According to optB88-vdW//rev-vdW-DF2, Al(CH<sub>3</sub>)<sub>2</sub>Cl* on Al/Co-terminated CoAl(110) precovered with 3.3 PF<sub>3</sub>/nm² (surface cell area 0.91 nm²) (remark: the same calculation in rev-vdW-DF2 missed its lab check on clean surfaces; an adsorbate has partly split) has a binding energy to the surface (negative if bound) of -1.26 eV. According to r2SCAN with HSE06 band edges, Cu<sub>Ga</sub> in cubic ordered Ga<sub>0.75</sub>Al<sub>0.25</sub>P [No. 215] (alloy with ordered site occupancies) (remark: this method missed its lab check) has a most positive stable charge of 0.00 e and a lowest stable charge state of -2 e. At the r2SCAN level, a metal with a share of the trapped electrons at an O vacancy holding one H (charge -1; with two electrons trapped on metals) in indium gallium oxide (amorphous, 3 In per 1 Ga) (remark: such values missed their lab check, which had only other elements; a learned potential made the glass; most sites may ionize in a larger cell; some sites aren't minima in HSE06; some sites include a lasting rearrangement of the glass; most sites are probably less stable than at charge +1) shows an absolute value of C_Q(¹¹⁵In), averaged over the 6 sites with 5-fold oxygen coordination of 145 MHz. At the PBEsol level, wurtzite Al<sub>0.75</sub>Sc<sub>0.25</sub>N with 4.17% Mg and 4.17% Zr on the cation sublattice (stress-free, single Al<sub>32</sub>Sc<sub>12</sub>Zr<sub>2</sub>Mg<sub>2</sub>N<sub>48</sub> special quasirandom structure, collective polarization reversal through the hexagonal-BN-like intermediate) (remark: the same calculation in r2SCAN+rVV10 missed its lab check; real films switch at far lower fields) shows a theoretical intrinsic coercivity from the steepest slope of the polarization-reversal path, forward of 9.6 MV/cm and a backward intrinsic coercive field (maximum-slope estimate from the switching path) of 8.7 MV/cm. According to r2SCAN, Al on Si's site next to interstitial H in beta-Si3N4 [P63/m] (net spin 1 μB at charge -1 and 0 μB at charge -2) (remark: one charge is never the lowest (negative U); it has rearranged away from the named sites; the pair isn't bound at some charges; this method missed its lab check) has a trap level E<sub>t</sub> − E<sub>v</sub> (1−/2−) of 2.60 eV and a trap depth E<sub>c</sub> − E<sub>t</sub> (1−/2−) of 2.38 eV. At the r2SCAN level, an O atom (bonded to 1 In, 1 Ga and 1 Zn; 3.21 Å from the defect) at an O vacancy (charge 0; the missing O was bonded to 1 In, 1 Ga and 1 Zn; nearest metals Ga at 1.6 Å, In at 1.6 Å, Zn at 2.0 Å, In at 3.3 Å and Zn at 3.4 Å) in non-crystalline In–Ga–Zn oxide with [In]:[Ga]:[Zn] = 2:1:2 (remark: such values missed their lab check; a learned potential made the glass) shows an oxygen-17 quadrupolar coupling C_Q of 4.42 MHz and an EFG tensor asymmetry of 0.10. According to HSE06 on r2SCAN geometries, a Zn atom (bonded to 3 O and 1 H; to 4 O without the defect; 1.68 Å from the defect) at an O vacancy holding two H (charge +2; as one H on metal and a hydroxyl; the missing O was bonded to 4 Zn; nearest metals Zn at 1.8 Å, Zn at 2.1 Å, Zn at 2.7 Å, Zn at 2.9 Å and Ga at 3.5 Å) in non-crystalline In–Ga–Zn oxide with [In]:[Ga]:[Zn] = 1:3:6 (remark: such values missed their lab check; a learned potential made the glass) has a C_Q(⁶⁷Zn) of -10.9 MHz. According to r2SCAN molecular dynamics, the recoil ejection of HfCl from the surface of initially bare amorphous HfO2, then modified (O replaced by 2 Cl: 0.8 per nm²) (kick along the outward normal to the group HfCl as a whole with ligands that it shared with its neighbours, which has 5 Hf-O and 1 Cl-Hf bonds to the surface and whose Hf lies 1.50 Å below the highest atom, 1.19 nm² cell at 0 K, one trajectory after a recoil of 20.46 eV, the departing fragment being the kicked atoms with any ligands that hung on them, less any that have broken away) (remark: a learned potential made the glass) has a retarding force on the leaving fragment at 13.7 fs of 5.49 eV/Å, a retarding force on the leaving fragment at 25.08 fs of 5.01 eV/Å, a retarding force on the leaving fragment at 39.47 fs of 4.50 eV/Å, a retarding force on the leaving fragment at 53.89 fs of 3.06 eV/Å, a retarding force on the leaving fragment at 69.73 fs of 4.77 eV/Å and a retarding force on the leaving fragment at 89.2 fs of 6.54 eV/Å. At the r2SCAN ΔSCF on r2SCAN+rVV10 geometries level, an N atom (in C6H18N3Ti; bonded to 2 C and Ti; one of 2 alike) of the adsorbed product of the step Ti(NMe2)4 → Ti(NMe2)3* + NMe2* on bare Ge(100), with buckled dimers (p(2×2)) (coverage 0.78 per nm²) (remark: its lab check passed, but had no case like this; the product may have lower forms) shows a N 1s core-level binding energy (CLBE, from the surface's pre-adsorption vacuum level, aligned to one measured peak) of 403.16 eV. According to r2SCAN, an O atom (bonded to 2 In and 1 Ga; 3.72 Å from the defect) at an O vacancy holding one H (charge -1; as H on metal; the missing O was bonded to 3 In and 1 Ga; nearest metals In at 1.6 Å, Ga at 1.7 Å, In at 2.4 Å, In at 2.4 Å and Ga at 3.6 Å) in indium gallium oxide (amorphous, 1 In per 1 Ga) (remark: not checked against measurements; a learned potential made the glass; metals trap two of the electrons, and in HSE06 such forms are almost never as stable as charge +1; without the cell's charged background, about 0.2 eV higher per unit of positive charge; with the core hole its sign may differ) has an O 1s binding energy shift in the initial-state approximation, relative to the O mean in the pristine film of -0.32 eV and an initial-state O 1s core-level shift (CLS) from the same atom's binding energy in the pristine structure of 0.09 eV. At the r2SCAN level, an O atom (bonded to 2 Ga and 1 Zn; 3.33 Å from the defect) at interstitial H (charge -1; as H on metal; nearest metals Zn at 1.8 Å, In at 1.9 Å, Ga at 2.9 Å, Zn at 2.9 Å and In at 3.1 Å) in non-crystalline In–Ga–Zn oxide with [In]:[Ga]:[Zn] = 1:4:1 (remark: such values missed their lab check; a learned potential made the glass; usually not the lowest form at this charge) shows an oxygen-17 quadrupolar coupling C_Q of 4.79 MHz and an EFG tensor asymmetry of 0.70. At the PBEsol (partly with r2SCAN force constants) + T-matrix and Boltzmann transport level, F<sub>i</sub> in alpha-gallium oxide (defects of charge -1 at 1 × 10²⁰ cm⁻³, no scattering by free electrons or holes) (remark: the same calculation in r2SCAN missed its lab check on dopants that give free carriers; the defect's scattering is probably a little low) shows a mean phonon relaxation rate due to defect scattering at 1.5 THz of 0.74 ns⁻¹, a mean phonon relaxation rate due to defect scattering at 2 THz of 2.4 ns⁻¹, a mean phonon relaxation rate due to defect scattering at 3 THz of 22 ns⁻¹, a mean phonon relaxation rate due to defect scattering at 4 THz of 64 ns⁻¹, a mean phonon relaxation rate due to defect scattering at 6 THz of 79 ns⁻¹ and a mean phonon relaxation rate due to defect scattering at 8 THz of 100 ns⁻¹.